Relaxed structures from a DFT study of these cases:
- bulk polar (Pca21) Hf0.5Zr0.5O2; ordered alloy, stress-free
- bulk fcc Pt; stress-free
- a shorted capacitor of polar (Pca21) Hf0.5Zr0.5O2 (111) between Pt(111) electrodes; 6 cation planes thick, ordered alloy, fcc Pt strained to fit the film, abrupt single-domain model

They can include metastable forms, forms that only their symmetry keeps from distorting, and reference structures, such as a clean host or a free molecule. Many lattices were held, and may come from another functional. Learned potentials proposed many of the starting structures, and made any amorphous part.

A periodic stack of film and electrode (10 Hf, 4 La, 46 O, 35 Pt and 10 Zr atoms), relaxed in r2SCAN+rVV10 with its third lattice vector free:
105
Lattice="-3.4862 6.227 0 -7.2698 0 0 -0.7526 -1.5786 30.5822" pbc="T T T"
Zr -5.397 2.916 0.013
Zr -7.591 5.953 0.002
Hf -1.895 2.979 0.172
O -3.633 1.741 0.527
O -9.263 5.053 0.934
O -7.212 2.78 0.986
O -0.84 0.137 1.691
O -4.816 3.453 1.969
O -7.049 5.955 2.109
O -2.085 2.941 2.304
O -5.693 0.902 2.771
Hf -3.75 1.758 2.784
Zr -7.493 1.838 2.895
Zr -8.893 4.998 3.016
Hf -5.379 5.085 3.093
O -7.142 3.848 3.524
O -1.958 0.93 3.811
O -3.448 4.841 3.889
O -4.307 2.256 4.66
O -8.293 5.579 4.973
O -7.041 1.854 5.077
O -5.566 5.062 5.223
O -9.178 3.036 5.677
Hf -7.229 3.877 5.752
Zr -1.619 0.907 5.935
Zr -3.719 3.951 5.86
Hf -5.376 0.986 6.04
O -7.16 -0.264 6.455
O -3.429 0.741 6.847
O -5.441 3.069 6.777
O -7.797 4.37 7.629
O -8.295 1.485 7.893
O -3.25 3.967 8.032
O -5.558 0.957 8.165
Hf -7.227 -0.22 8.687
O -5.393 5.141 8.674
Zr -3.718 -0.155 8.801
Zr -5.1 3.019 8.902
Hf -8.853 3.096 9.014
O -3.366 1.854 9.43
O -8.928 5.204 9.739
O -6.911 2.842 9.806
O -7.787 0.31 10.525
O -4.537 3.541 10.886
O -3.298 -0.115 10.978
O -9.051 3.099 11.144
Hf -3.44 1.895 11.682
O -5.376 1.068 11.827
Zr -7.217 1.974 11.8
Zr -8.563 5.144 11.852
Hf -5.098 5.215 11.912
O -6.861 3.987 12.36
O -1.669 1.048 12.572
O -10.435 5.001 12.581
O -3.65 2.2 13.733
O -5.239 5.18 14.045
O -8.36 5.432 14.042
O -7.037 1.986 14.07
La -3.201 4.275 14.806
La -1.706 1.058 14.909
La -6.886 4.051 15.085
La -5.228 1.098 15.299
O -7.25 0.035 15.973
O -4.865 3.296 16.025
Pt -3.085 -0.793 17.847
Pt -2.48 1.846 17.862
Pt -9.108 4.488 17.909
Pt -7.69 0.057 18.011
Pt -7.164 2.717 18.013
Pt -4.538 3.606 18.025
Pt -5.056 0.931 18.226
Pt -5.098 4.973 20.306
Pt -6.26 -0.384 20.415
Pt -8.302 1.401 20.379
Pt -3.073 3.192 20.36
Pt -7.713 4.098 20.413
Pt -3.621 0.529 20.504
Pt -5.71 2.314 20.471
Pt -9.118 2.531 22.735
Pt -3.888 4.298 22.75
Pt -5.047 -1.043 22.786
Pt -2.43 -0.135 22.812
Pt -7.094 0.748 22.772
Pt -6.481 3.414 22.8
Pt -4.456 1.621 22.885
Pt -1.306 -0.915 25.114
Pt -5.964 -0.038 25.125
Pt -7.997 1.751 25.133
Pt -10.013 3.508 25.121
Pt -5.377 2.639 25.191
Pt -7.405 4.417 25.155
Pt -3.346 0.846 25.306
Pt -8.913 2.731 27.476
Pt -10.927 4.555 27.488
Pt -4.839 -0.834 27.601
Pt -2.23 0.031 27.607
Pt -6.84 0.958 27.554
Pt -6.298 3.611 27.564
Pt -4.25 1.846 27.655
O -8.872 2.683 29.486
O -2.042 -0.22 29.675
O -4.304 2.325 29.782
O -6.588 -0.665 30.095
O -6.474 3.469 30.286
Hf -4.512 4.357 30.403

A periodic stack of film and electrode (10 Hf, 4 La, 46 O, 35 Pt and 10 Zr atoms), relaxed in r2SCAN+rVV10 with its third lattice vector free:
105
Lattice="-3.4862 6.227 0 -7.2698 0 0 1.3297 -1.8002 30.3895" pbc="T T T"
O -3.357 1.966 0.478
O -8.853 5.408 0.529
O -6.998 2.563 0.77
O -0.732 0.269 1.616
O -4.616 3.661 2.024
O -3.321 -0.071 2.111
O -1.834 3.25 2.249
Hf -3.509 1.977 2.643
O -5.49 1.103 2.667
Zr -7.322 2.013 2.808
Zr -8.623 5.243 2.851
Hf -5.16 5.3 3.049
O -6.93 4.014 3.44
O -1.727 1.182 3.776
O -3.188 5.104 3.85
O -4.056 2.435 4.586
O -8.075 5.745 4.886
O -6.808 2.039 5.021
O -5.345 5.273 5.177
Hf -6.999 4.062 5.639
O -8.937 3.211 5.692
Zr -3.464 4.15 5.722
Zr -1.375 1.091 5.86
Hf -5.124 1.175 5.931
O -6.924 -0.069 6.418
O -5.188 3.267 6.693
O -3.193 0.922 6.789
O -7.537 4.549 7.564
O -8.07 1.649 7.88
O -3.013 4.165 7.971
O -5.328 1.15 8.091
Hf -6.986 -0.041 8.599
O -5.149 5.341 8.591
Zr -3.471 0.033 8.7
Zr -4.863 3.219 8.776
Hf -8.615 3.299 8.894
O -3.149 2.048 9.358
O -8.682 5.393 9.671
O -6.664 3.044 9.752
O -0.285 0.448 10.526
O -4.253 3.807 10.778
O -3.002 0.036 10.919
O -8.799 3.269 11.052
Hf -3.208 2.085 11.524
O -5.148 1.219 11.572
Zr -6.973 2.136 11.643
Zr -8.331 5.321 11.748
Hf -4.806 5.399 11.88
O -6.581 4.156 12.336
O -1.457 1.288 12.644
O -2.857 5.221 12.732
O -3.868 2.72 13.347
O -4.134 -0.279 13.72
O -6.554 2.148 13.832
O -1.498 -0.807 14.075
O -8.591 3.452 14.436
Hf -6.691 4.207 14.487
Zr -1.027 1.216 14.704
Hf -4.84 1.31 14.677
Zr -3.189 4.22 14.666
O -6.481 0.072 15.239
O -2.928 1.573 15.44
O -5.007 3.318 15.485
Pt -7.229 4.915 17.213
Pt -5.789 0.449 17.356
Pt -7.81 2.274 17.378
Pt -1.136 -0.391 17.488
Pt -3.135 1.368 17.483
Pt -5.212 3.185 17.522
Pt -2.558 4.064 17.494
Pt -4.217 0.249 19.728
Pt -6.235 2.022 19.781
Pt -8.262 3.815 19.801
Pt -5.68 4.702 19.813
Pt 0.444 -0.633 19.855
Pt -1.588 1.151 19.854
Pt -3.618 2.92 19.872
Pt -5.2 -0.871 22.144
Pt -2.596 0.031 22.149
Pt -7.223 0.916 22.146
Pt -6.649 3.575 22.109
Pt -4.613 1.789 22.193
Pt -2.009 2.677 22.218
Pt -4.036 4.465 22.165
Pt -3.531 -1.11 24.433
Pt -0.904 -0.2 24.449
Pt -5.556 0.667 24.523
Pt -7.597 2.438 24.481
Pt -4.985 3.321 24.482
Pt -2.372 4.211 24.507
Pt -2.959 1.553 24.689
Pt -1.8 -1.395 26.715
Pt -6.475 -0.517 26.842
Pt -7.916 3.893 26.81
Pt -5.866 2.126 26.883
Pt -3.796 0.334 26.952
Pt -1.205 1.237 27.03
Pt -3.225 3.061 26.99
O -3.846 -0.333 28.909
O -5.808 2.198 28.902
O -3.422 3.562 29.009
La -2.139 -1.758 29.709
La -5.665 -1.329 29.981
La -7.582 1.508 30.164
La -3.775 1.592 30.172
